Simulation summary

DFT (r2SCAN) run on Au₂Ga₂MgY (#164) finished: mass density = 9.277 g cm⁻³, ⟨dNN⟩ = 2.723 Å, a-axis lattice constant = 4.420 Å, c-axis lattice parameter = 6.842 Å, average Au-site bond length (7 nearest neighbors) = 2.792 Å
rVV10 run on PtS₆VZr (#156) finished: mass density = 4.844 g cm⁻³, ⟨dNN⟩ = 2.476 Å, a-axis lattice constant = 3.567 Å, c-axis lattice parameter = 16.48 Å, average V-site bond length (6 nearest neighbors) = 2.447 Å
DFT (r2SCAN) run on AlAuS₂ (#194) finished: mass density = 6.167 g cm⁻³, ⟨dNN⟩ = 2.327 Å, a-axis lattice constant = 3.541 Å, c-axis lattice parameter = 14.29 Å, average Au-site bond length (2 nearest neighbors) = 2.301 Å
DFT (r2SCAN) run on Ni₂V (#139) finished: mass density = 8.256 g cm⁻³, ⟨dNN⟩ = 2.449 Å, mean interatomic distance between vanadium and its 10 nearest neighbouring atoms = 2.472 Å
HSE06+D3 run on Zn2P2Se5S (P1) finished: mass density = 4.530 g cm⁻³, ⟨dNN⟩ = 2.234 Å, a-axis lattice constant = 6.194 Å, b = 6.231 Å, c-axis lattice parameter = 7.641 Å, average distance from S to the nearest atom = 2.017 Å
DFT (r2SCAN) run on Br₆PbPd (#166) finished: mass density = 4.709 g cm⁻³, ⟨dNN⟩ = 2.566 Å, a-axis lattice constant = 11.42 Å, c-axis lattice parameter = 7.423 Å, d_avg (Br site to first-shell neighbours) = 2.496 Å
DFT (r2SCAN) run on BaCl₂H (#10) finished: mass density = 3.465 g cm⁻³, ⟨dNN⟩ = 2.452 Å, a-axis lattice constant = 5.189 Å, b = 5.232 Å, c-axis lattice parameter = 7.387 Å, conventional-cell β = 90.72 deg
DFT (PBEsol) run on Al₃V₂Zn₃ (#21) finished: mass density = 5.599 g cm⁻³, ⟨dNN⟩ = 2.586 Å, a-axis lattice constant = 5.184 Å, b = 8.359 Å, c-axis lattice parameter = 5.188 Å, mean interatomic distance between aluminum and its 12 nearest neighbouring atoms = 2.719 Å
DFT (r2SCAN) run on Nb₅Ru (#123) finished: mass density = 9.101 g cm⁻³, ⟨dNN⟩ = 2.804 Å, a-axis lattice constant = 3.239 Å, c-axis lattice parameter = 9.835 Å, d_avg (Nb site to first-shell neighbours) = 2.921 Å
DFT (r2SCAN) run on As₄Ga₂In₅N₃ (#160) finished: mass density = 5.931 g cm⁻³, ⟨dNN⟩ = 2.279 Å, a-axis lattice constant = 3.873 Å, c-axis lattice parameter = 68.22 Å, average N-site bond length (4 nearest neighbors) = 2.249 Å
rVV10 run on C₂N₂S₂Zn (#12) finished: mass density = 2.490 g cm⁻³, ⟨dNN⟩ = 1.423 Å, a-axis lattice constant = 10.52 Å, b = 3.897 Å, c-axis lattice parameter = 6.032 Å, conventional-cell β = 101.8 deg
DFT (r2SCAN) run on C₂CuY (#38) finished: mass density = 5.843 g cm⁻³, ⟨dNN⟩ = 1.841 Å, a-axis lattice constant = 3.568 Å, b = 4.506 Å, c-axis lattice parameter = 6.240 Å, average Cu-site bond length (4 nearest neighbors) = 2.010 Å
DFT (r2SCAN) run on In2GaN3 (I-4m2) finished: mass density = 6.708 g cm⁻³, ⟨dNN⟩ = 2.066 Å, a-axis lattice constant = 3.402 Å, c-axis lattice parameter = 14.60 Å, average N-site bond length (4 nearest neighbors) = 2.094 Å
DFT (r2SCAN) run on AlCu₂Ti (#123) finished: mass density = 6.126 g cm⁻³, ⟨dNN⟩ = 2.626 Å, a-axis lattice constant = 4.036 Å, c-axis lattice parameter = 3.360 Å, average Ti-site bond length (12 nearest neighbors) = 2.702 Å
DFT (r2SCAN) run on GeNb₂ (#189) finished: mass density = 8.359 g cm⁻³, ⟨dNN⟩ = 2.661 Å, a-axis lattice constant = 7.178 Å, c-axis lattice parameter = 3.452 Å, d_avg (Ge site to first-shell neighbours) = 2.699 Å
hybrid DFT (HSE06) run on Ba4SeSH4 (Cmmm) finished: mass density = 4.686 g cm⁻³, ⟨dNN⟩ = 2.789 Å, a-axis lattice constant = 5.843 Å, b = 13.79 Å, c-axis lattice parameter = 5.844 Å, mean interatomic distance between selenium and its 8 nearest neighbouring atoms = 3.446 Å
DFT (r2SCAN) run on Br₆GaNb (#148) finished: mass density = 4.211 g cm⁻³, ⟨dNN⟩ = 2.597 Å, a-axis lattice constant = 6.822 Å, c-axis lattice parameter = 18.84 Å, d_avg (Br site to first-shell neighbours) = 2.535 Å
DFT (r2SCAN) run on SrCa3Pt6Zn2 (R3m) finished: mass density = 11.15 g cm⁻³, ⟨dNN⟩ = 2.759 Å, a-axis lattice constant = 5.594 Å, c-axis lattice parameter = 24.88 Å, mean interatomic distance between calcium and its 16 nearest neighbouring atoms = 3.212 Å, mean interatomic distance between strontium and its 16 nearest neighbouring atoms = 3.229 Å
DFT (r2SCAN) run on La₂O₄Sr (#63) finished: mass density = 5.856 g cm⁻³, ⟨dNN⟩ = 2.415 Å, a-axis lattice constant = 3.558 Å, b = 11.90 Å, c-axis lattice parameter = 11.51 Å, average La-site bond length (6 nearest neighbors) = 2.454 Å
DFT (r2SCAN) run on chalcopyrite AlAs₂Ga (#122) finished: mass density = 4.484 g cm⁻³, ⟨dNN⟩ = 2.456 Å, a-axis lattice constant = 5.672 Å, c-axis lattice parameter = 11.35 Å, average As-site bond length (4 nearest neighbors) = 2.457 Å
DFT (r2SCAN) run on IrBiTe (P213) finished: mass density = 12.39 g cm⁻³, ⟨dNN⟩ = 2.706 Å, a-axis lattice constant = 6.570 Å, average Bi-site bond length (4 nearest neighbors) = 2.795 Å [expt.: IrBiTe (mayingite, Pa-3): density 12.77 g/cm³ (from X-ray cell)]
DFT (PBEsol) run on PbSnTe₂ (#123) finished: mass density = 7.485 g cm⁻³, ⟨dNN⟩ = 3.181 Å, mean interatomic distance between lead and its 6 nearest neighbouring atoms = 3.182 Å, mean interatomic distance between tin and its 6 nearest neighbouring atoms = 3.182 Å
DFT (r2SCAN) run on Ge₂Mo₃Si₄ (#21) finished: mass density = 7.256 g cm⁻³, ⟨dNN⟩ = 2.560 Å, a-axis lattice constant = 4.665 Å, b = 8.054 Å, c-axis lattice parameter = 6.645 Å, average Mo-site bond length (10 nearest neighbors) = 2.652 Å
DFT (r2SCAN) run on Ta2Ir (I4/mcm) finished: mass density = 17.68 g cm⁻³, ⟨dNN⟩ = 2.684 Å, a-axis lattice constant = 6.294 Å, c-axis lattice parameter = 5.254 Å, average Ir-site bond length (10 nearest neighbors) = 2.696 Å
DFT (r2SCAN) run on CuGa₃P₂Se₂ (#115) finished: mass density = 4.865 g cm⁻³, ⟨dNN⟩ = 2.374 Å, a-axis lattice constant = 3.886 Å, c-axis lattice parameter = 11.14 Å, average Ga-site bond length (4 nearest neighbors) = 2.390 Å
DFT (r2SCAN) run on TiMoZn4 (P4/mmm) finished: mass density = 7.772 g cm⁻³, ⟨dNN⟩ = 2.692 Å, a-axis lattice constant = 2.712 Å, c-axis lattice parameter = 11.78 Å, average Mo-site bond length (12 nearest neighbors) = 2.759 Å
DFT (r2SCAN) run on Ag₂BaZn (#166) finished: mass density = 6.588 g cm⁻³, ⟨dNN⟩ = 2.877 Å, a-axis lattice constant = 4.642 Å, c-axis lattice parameter = 16.96 Å, average Ba-site bond length (14 nearest neighbors) = 3.665 Å
r2SCAN+D3(BJ) run on BiScO3 (R-3) finished: mass density = 7.388 g cm⁻³, ⟨dNN⟩ = 2.127 Å, a-axis lattice constant = 5.700 Å, c-axis lattice parameter = 14.47 Å, average Sc-site bond length (6 nearest neighbors) = 2.137 Å
DFT (r2SCAN) run on AgBO₄Si (#82) finished: mass density = 4.461 g cm⁻³, ⟨dNN⟩ = 1.624 Å, a-axis lattice constant = 4.757 Å, c-axis lattice parameter = 6.935 Å, average Si-site bond length (4 nearest neighbors) = 1.627 Å
DFT (r2SCAN) run on LaNPt (#131) finished: mass density = 10.47 g cm⁻³, ⟨dNN⟩ = 2.199 Å, a-axis lattice constant = 3.942 Å, c-axis lattice parameter = 7.104 Å, average Pt-site bond length (2 nearest neighbors) = 1.971 Å
DFT (r2SCAN) run on zinc-blende CdTe (F-43m), -2% biaxial strain in the (110) plane finished: mass density = 5.774 g cm⁻³, ⟨dNN⟩ = 2.814 Å, d_min(Te–first shell) = 2.814 Å, first-shell Te bond distance (max.) = 2.828 Å, strain perpendicular to the (110) plane = 1.936 % [expt.: unstrained CdTe (F-43m): density 5.9 g/cm³ (298 K)]
DFT (r2SCAN) run on Au₃Rh (#221) finished: mass density = 17.37 g cm⁻³, ⟨dNN⟩ = 2.862 Å, a-axis lattice constant = 4.048 Å, mean interatomic distance between gold and its 12 nearest neighbouring atoms = 2.862 Å, mean interatomic distance between rhodium and its 12 nearest neighbouring atoms = 2.862 Å